Formula & Symmetry & Functional & Energy given off on taking up CO2 [eV per molecule] & Mass that the first step takes up as CO2 [%] \\
\hline
NaBa$_2$PuO$_6$ & Fm-3m & r2SCAN & 1.60 & 10.4 \\